DFT results

[r²SCAN+rVV10] Sr2Nb5O9(001)/strontium hafnate (010): minimum distance across the interface d_min = 2.07 Å, potential step due to the interface dipole = -0.313 eV
[r²SCAN+rVV10] iron carbide (110)/NaMgAs(001): minimum distance across the interface d_min = 2.48 Å, potential step due to the interface dipole = 2.63 eV
[r²SCAN+rVV10] NdHg(110)/CaCd2As2(0001): minimum distance across the interface d_min = 2.78 Å, potential step due to the interface dipole = -0.480 eV
[r²SCAN+rVV10] hexagonal cobalt(10-11)/cadmium tin arsenide (110): minimum distance across the interface d_min = 2.40 Å, potential step due to the interface dipole = 0.534 eV